Crystal  Space group  Case  Theory  Remark  Result
Ga2O3(010) (β phase, clean surface)  -  band of the rock of CH3 bonded to N (mixed with the antisymmetric deformation of CH3 bonded to N; the highest in wavenumber of 3 such; one mode per cell) at the reacting site after the step SiMe3(NMe2) → SiMe3* + NMe2*, 1.4 nm² cell  DFT-PBEsol  such values missed their lab check in r2SCAN+rVV10; the product may have lower forms  wave number (harmonic) 1194 cm⁻¹
oxygen interstitial near the heterointerface of an amorphous HfO2 film on amorphous InGaZn4O7  -  1.0 Å into the amorphous InGaZn4O7 from interface 2, bonded to 2 O at charge +2, bonded to 2 Hf + 1 Zn at charge -2  HISS  one site in one model; a metastable level in HSE06; the glass itself may hold the carrier; the defect moves or rebonds away from this site; the same calculation in HSE06 missed its lab check  (+1/0) charge transition level above the VBM of amorphous InGaZn4O7 0.95 eV
HCOO* on Ir(111) bearing 2.5 pre-adsorbed N,N′-dimethylacetamidinate (Me-amd) ligands per nm²  -  1.61 nm² cell, Me-amd: N,N'-dimethylacetamidinate  r²SCAN+rVV10//rev-vdW-DF2  the same calculation in rev-vdW-DF2 missed its lab check on clean surfaces  E_f [H2O(g)/CH4(g)/H2(g) reference] 1.15 eV
CH3CH* → CH3C* + H* on Rh(100)  -  -  harmonic transition-state theory on r²SCAN+rVV10//rev-vdW-DF2  the same calculation in rev-vdW-DF2 missed its lab check on barriers  log10 k_fwd (s⁻¹) at 200 °C 13.0; log10 k_fwd (s⁻¹) at 300 °C 13.1; log10 k_fwd (s⁻¹) at 400 °C 13.1; lg(k_rev/s⁻¹) at 300 °C, site-normalised, unit coverages 4.4
wurtzite GaN  P63mc  Be on Ga's site next to F on N's site, net spin 1 μB at charge 0 and 0 μB at charge -1  DFT-r2SCAN  one charge is never the lowest (negative U); such energies were too low in their lab check  vertical excitation energy from the defect level to the CBM, initial charge state -1 1.29 eV; Eem for hole capture at q = -1 (vertical, if radiative) 1.07 eV
Ni2Si  Pnma  Bi diffusing by the vacancy mechanism, starting from Bi on Ni's site and a vacancy of Ni, whose lowest pair has Bi moved to Si's site, axes b < a < c  DFT-r2SCAN  not checked against measurements; an upper bound; activation energies built on it missed their lab check  diffusion barrier along [010] 2.18 eV; upper-bound activation energy for migration in three dimensions 2.33 eV; highest saddle-point energy for solute jumps, relative to the most stable solute–vacancy pair 1.33 eV
B_Ga–Sc_Ga complex at a (21-30)-oriented 180° domain wall in wurtzite-phase GaN  -  an IDB* with a kink every 2½ cells, whose step moves those kinks, charge 0, defect at (0.333, 0.667, 0) and (-0.667, -0.333, 0) of the non-polar parent's cell, one defect per 87 Å² of wall  r²SCAN+rVV10  -  min. Sc bond length (preferred domain) 2.04 angstrom; Bader atomic charge of Sc in the domain where it is most stable 1.90 e
amorphous gallium-zinc oxide (5:1 Ga:Zn)  -  Ga atom (with a share of the trapped electrons; neighbours O at 1.94, 1.96 and 1.98 Å; nearest metal Ga at 2.87 Å; 1.65 Å from the defect) at an O vacancy (charge 0; the missing O was bonded to 3 Ga; nearest metals Ga at 1.6 Å, Ga at 1.7 Å, Ga at 2.1 Å, Zn at 2.8 Å and Ga at 3.0 Å)  LAK on r²SCAN geometries  such values missed their lab check; a learned potential made the glass  ⁷¹Ga C_Q -31.1 MHz; EFG asymmetry parameter η 0.25
[Pt(C2H8N2)2]²⁺ dissolved in water  -  square planar, singlet, ligand bound by 4 amine N; ligand, in any protonation state: ethylenediamine  B3LYP-D4/C-PCM with 12 explicit outer waters  -  avg. d(Pt–N_amine) 2.072 angstrom; number of solute–H···OH₂ hydrogen bonds to the outer waters 6; number of hydrogen bonds accepted from outer-sphere water molecules 0.00
the gas-phase oxidative addition Mo(CH2CHCH2)Cp(CO) + HCl → MoH(CH2CHCH2)CpCl(CO)  -  -  ωB97X-D3(BJ)  a species has a lower, rearranged form; the path may end in a higher isomer of the product  r(Cl···H) in the product (cleaved bond) 3.97 angstrom; Mayer bond order of the product's new molybdenum–hydrogen bond 0.86
α-quartz SiO2  -  Ga_{Si}-As_{Si} pair, in its lowest form at each charge  DFT-HSE06  the pair may not be bound; not checked against measurements  lowest principal value of the elastic dipole tensor for q = -2, EF = E_VBM (positive = expansive) -2.0 eV; P2 (principal elastic dipole components ordered P1 ≤ P2 ≤ P3, positive = expansive), q = -2, EF = E_VBM 2.2 eV; P_max(q = -2, EF = E_VBM), largest eigenvalue of the elastic dipole tensor (positive = expansion) 14.4 eV
wurtzite ZnO  P63mc  Va_{Zn}-Ag_{Zn} pair, charge 0, spin 1/2, about Cs symmetry, nucleus: O with 3 Zn at 2.01 Å, with the most spin  DD-PBE0 on HSE06 geometries  -  ¹⁷O hyperfine coupling (Axx + Ayy + Azz)/3 -53.1 MHz; ¹⁷O anisotropic hfi parameter (A∥ − a)/2 -127 MHz; electric quadrupole interaction constant eQV_zz/h of O-17 -13.3 MHz; Voronoi spin population of the atom 0.863 electrons
Nb4N3  I4/mmm  Sn impurity, rich limits set by the pure elements or spontaneous vacancies, ignoring other compounds  optB86b-vdW on r²SCAN geometries  the same calculation in r2SCAN missed its lab check; this route is in doubt  activation energy for Nb-vacancy-mediated diffusion at equilibrium under Nb-rich conditions, referenced to the most stable site 4.93 eV; equilibrium Ea for Nb-vacancy-assisted diffusion from the ground-state site, N-rich 2.92 eV
bilayer of BiTeCl (Te-Bi-Cl from the bottom) in AbC CbA stacking  -  sites lettered from the bottom, anions in capitals  HSE06-D3(BJ) on r²SCAN+rVV10 geometries  not checked against measurements; sensitive to the layer spacing, which this method didn't relax  E_tot − E_tot(AbC AcB stacking) 133.04 meV per unit cell
wet-etch step in which aqueous F⁻ breaks the Si-H bond on silicon (modeled as the cluster SiH(SiH3)F-H)  -  3 further explicit waters, etchant at 1 mol/L, associative path  PBE0-D3(BJ)/SMD//B3LYP-D4  this method missed its lab check  Δ‡G at 25 °C (greatest increase from the reactants or any preceding local minimum) 83.9 kJ/mol; log10 of the Eyring rate constant per bond (s⁻¹) at 25 °C and 1 M etchant -1.9
WSi2  I4/mmm  vanadium diffusing by the vacancy mechanism, on W's site, paired with a vacancy of W  optB86b-vdW on r²SCAN geometries  not checked against measurements; may not be converged with the cell's size  vacancy–solute binding energy, positive for attraction -0.03 eV
interstitial H in amorphous SnO2  -  mean over samples  DD-PBE0 + transition-state theory with r²SCAN prefactors  a learned potential made the glass; the activation energy is too high, to judge by measurements on In-Ga-Zn oxides  common logarithm of the defect's effective diffusion coefficient in cm² s⁻¹, 100 °C, EF = EC, trapping at charge -1 included -18.7; common logarithm of the defect's effective diffusion coefficient in cm² s⁻¹, 200 °C, EF = EC, trapping at charge -1 included -15.1; common logarithm of the defect's effective diffusion coefficient in cm² s⁻¹, 300 °C, EF = EC, trapping at charge -1 included -12.7; common logarithm of the defect's effective diffusion coefficient in cm² s⁻¹, 400 °C, EF = EC, trapping at charge -1 included -11.1
gas-phase oxidative addition Ru(Me-amd)2(CO) + N2H4 → Ru(Me-amd)2(NH2)2(CO)  -  Me-amd: N,N'-dimethylacetamidinate  PBE0-D3(BJ)//ωB97X-D3(BJ)  the same calculation in ωB97M-V missed its lab check on transition metals' reaction enthalpies; a species has a lower, rearranged form  enthalpy of reaction at 298 K 5.8 kJ/mol
vacant O site with 2 N occupying 2 adjacent O sites, near the amorphous Al2O3/amorphous InGaZnO4 interface  -  5.1 Å into the amorphous Al2O3 from interface 1  HISS  one site in one model; the defect moves or rebonds away from this site; an unsure charge correction; the same calculation in HSE06 missed its lab check  (+6/+5) charge transition level above the VBM of amorphous InGaZnO4 1.59 eV
unpassivated Si(111)-2×2 surface with silicon adatoms  -  reaction SiH2I2(g) → SiH2I* + I* (dissociative adsorption; SiH2I goes to the Si rest atom and I to the Si adatom) at an adatom and the nearest rest atom (bare Si and bare Si), 1.54 nm² cell  HSE06-D3(BJ)//r²SCAN+rVV10  not checked against measurements  E_ads before reaction (negative = bound) -0.92 eV; reaction energy ΔE, separated reactants → product -2.85 eV
aminated monoclinic HfO2(001), with 3.8 bridging NH2 and 3.8 bridging OH per nm², then modified (added HCl: 5.7 per nm²)  -  recoil ejection of NH4 from the surface, kick along the outward normal to the group NH4 as a whole, which has no covalent bonds to the surface and whose N lies 0.54 Å below the highest atom, 1.06 nm² cell at 0 K  r²SCAN molecular dynamics  not checked against measurements; may be off, as the trajectory didn't conserve energy well  residual outward E_trans of escaped NH3(ClH) (est., E_recoil = 1.122 eV) 0.03 eV
amorphous InGaZnO_x (In/Ga/Zn molar ratio 2/3/1)  -  Ga atom (bonded to 5 O; to 4 O without the defect; 2.49 Å from the defect) at interstitial H (charge -1; as a hydroxyl; nearest metals In at 2.3 Å, Ga at 2.5 Å, Ga at 2.6 Å, Ga at 2.7 Å and Zn at 3.0 Å)  DFT-r2SCAN  not checked against measurements; a learned potential made the glass; metals trap two of the electrons, and in HSE06 such forms are almost never as stable as charge +1; includes a lasting rearrangement of the glass; without the cell's charged background, about 0.2 eV higher per unit of positive charge; with the core hole its sign may differ  Ga 1s XPS binding energy shift (initial-state approximation) referenced to the mean of all Ga sites in the defect-free film -0.07 eV; initial-state Ga 1s core-level binding energy shift relative to the same atom in the defect-free structure 0.00 eV
gas-phase silylation reaction Co(acac)2 + SiH2Cl2 ⟶ Co(SiHCl2)(acac) + H(acac)  -  Hacac: acetylacetone (enol), acac: acetylacetonate  transition-state theory with Eckart tunneling on PBE0-D3(BJ)//ωB97X-D3(BJ)  not checked against measurements  log10 of the high-pressure-limit rate constant (cm³ molecule⁻¹ s⁻¹) at 100 °C -32.4; log10 of the high-pressure-limit rate constant (cm³ molecule⁻¹ s⁻¹) at 200 °C -28.7; log10 of the high-pressure-limit rate constant (cm³ molecule⁻¹ s⁻¹) at 300 °C -26.2; log10 of the high-pressure-limit rate constant (cm³ molecule⁻¹ s⁻¹) at 400 °C -24.5
diamond-cubic Ge  Fd-3m  Ga on Ge's site next to interstitial Li, at the measured lattice, charge 0, atom: Ga with 4 Ge at 2.39 to 2.48 Å and 1 Li at 2.49 Å, part of the defect  r²SCAN ΔSCF  such values missed their lab check, which had only other elements; one k-point can split like atoms by about 0.3 eV  Ga 2p XPS chemical shift vs. Ga on the Ge site (q = -1) 0.41 eV; Ga 2p initial-state CLS vs. Ga_Ge (q = -1) 0.43 eV; final-state contribution to the Ga 2p core-level shift relative to Ga on the Ge site in charge state -1 -0.02 eV
β-Si3N4(0001) surface with 6.0 OH and 6.0 NH groups per nm²  -  N atom (in C16H40N4Ta, which has no bond to the surface; bonded to H, 2 C and Ta; donating an H bond to O) of reacted Ta(NtBu)(NEt2)3 (turned into C16H40N4Ta (with H from the slab, with no bond to the surface)), coverage 0.67 per nm²  r²SCAN ΔSCF on r²SCAN+rVV10 geometries  its lab check passed, but had no case like this; the surface is metastable, as it has a lower form; other products may be lower  N 1s BE (vs. E_vac of the adsorbate-free surface, one-point calibration to experiment) 405.25 eV; binding energy offset of the nitrogen 1s photoemission peak from the substrate's own peak 2.43 eV; initial-state N 1s chemical shift referenced to the substrate signal 2.00 eV; screening component of the substrate-referenced nitrogen 1s binding-energy shift 0.43 eV
reaction Mo((CH3)3CN)(N(CH3)2)* → Mo(N(CH3)2)* + (CH3)3CN* on Mo/Si-terminated tetragonal MoSi2(110)  -  -  harmonic transition-state theory on rev-vdW-DF2  this method missed its lab check on barriers; no saddle, and the path may rise further  log10 k_fwd (s⁻¹) at 200 °C 2.8; log10 k_fwd (s⁻¹) at 300 °C 4.5; log10 k_fwd (s⁻¹) at 400 °C 5.7; lg(k_rev/s⁻¹) at 300 °C, site-normalised, unit coverages 6.9
Zr silicate Si-O scission by F⁻(aq) (cluster model SiF3-OZr(OH)3)  -  3 further explicit waters, etchant at 1 mol/L, associative path  PBE0-D3(BJ)/SMD//B3LYP-D4  this method missed its lab check; includes the metal's uptake of water; the metal may hold too few waters; forms with a further bridge, which can be much lower, were left out  G_rel of the reactant complex (RC) at 25 °C, with the infinitely separated reactants set to zero -17.2 kJ/mol; ΔG of TS1 for Si-F bond formation at 25 °C with respect to the separate reactants -9.9 kJ/mol; Gibbs free energy of the first intermediate (adduct) relative to the separated reactants at 25 °C -29.8 kJ/mol; free energy at 25 °C of the second activated complex (2 hydrogen transfers) relative to the sum of the individual reactant free energies 0.4 kJ/mol; Gibbs free energy change from the separated reactants to the second intermediate, an adduct, at 25 °C -14.1 kJ/mol; ΔG(TS3) vs. separated reactants (Si–O formation, H transfer, 25 °C) 7.9 kJ/mol
monoclinic ZrO2  -  Pd_{Zr} defect, charge +2, spin 1, about C1 symmetry, nucleus: Zr with 7 O at 2.03 to 2.33 Å, 2.33 Å from the atom with the most spin  DFT-HSE06  a lower, rearranged state exists  Voronoi spin population of the atom -0.021 electrons; spin-up minus spin-down s occupation in the atom's PAW sphere -0.004 electrons; atomic p spin population ρp (PAW sphere) -0.001 electrons; d-projected spin magnetization within the atom's PAW sphere -0.015 electrons
c-In2O3  -  N_{O} defect, charge +2, spin 1/2, about C1 symmetry  DFT-HSE06  -  integrated spin density summed over all In sites 0.01 electrons; integrated spin density summed over all N sites 0.65 electrons; integrated spin density summed over all O sites 0.35 electrons
amorphous indium-zinc oxide (2:1 In:Zn)  -  O atom (bonded to 3 In and 2 Zn; to 2 In and 2 Zn without the defect; 3.44 Å from the defect) at interstitial H (charge -1; as a hydroxyl; nearest metals Zn at 2.5 Å, Zn at 2.6 Å, In at 2.7 Å, In at 2.8 Å and In at 2.9 Å)  DFT-r2SCAN  not checked against measurements; a learned potential made the glass; metals trap two of the electrons, and in HSE06 such forms are almost never as stable as charge +1; includes a lasting rearrangement of the glass; without the cell's charged background, about 0.2 eV higher per unit of positive charge; with the core hole its sign may differ  O 1s XPS binding energy shift (initial-state approximation) referenced to the mean of all O sites in the defect-free film 0.19 eV; initial-state O 1s core-level binding energy shift relative to the same atom in the defect-free structure 0.29 eV
diamond (C)  -  B_{C}-Al_{C} pair, charge +1, spin 1/2, about Cs symmetry, nucleus: C with 4 C at 1.53 to 1.54 Å, 2.37 Å from the atom with the most spin, mean of 2 alike  DD-PBE0 on HSE06 geometries  probably depends on the cell's size  ¹³C isotropic hyperfine parameter a_iso 9.30 MHz; dipolar ¹³C hyperfine coupling constant T (A∥ = a_iso + 2T) 4.78 MHz; Voronoi spin population of the atom 0.032 electrons
reaction Ru(tmm)(CO)3* → Ru(CH2C(CH)CH2)(CO)3* + H* on Al-terminated RuAl(100) precovered with 5.0 C2H5 per nm²  -  1.61 nm² cell, tmm: trimethylenemethane  rev-vdW-DF2  this method missed its lab check on clean surfaces' barriers  activation barrier relative to the adsorbed reactant 2.49 eV; transition-state energy relative to the gas-phase reactant 2.14 eV